CsScSe₂ (space group R-3m)
functional: DFT-PBEsol
elastic constant C13: 25.36 GPa
elastic constant C33: 92.25 GPa
elastic constant C44: 27.72 GPa
Poisson's ratio (Hill average): 0.247
longitudinal speed of sound in a polycrystal: 3.932 km/s
transverse speed of sound in a polycrystal: 2.279 km/s

FeSi2 (space group P4/mmm), +2% uniaxial strain along [001]
functional: PET-OMat-S (machine-learned potential)
remark: without LO-TO splitting
highest zone-center phonon frequency: 503 cm-1

TaNiCuZn (space group F-43m)
functional: DFT-PBEsol
volume: 13 Å³/atom

CaO2 (space group Pna21), -3% biaxial strain in the (001) plane, other dimensions held
functional: BLYP
calculated band gap: 3.2 eV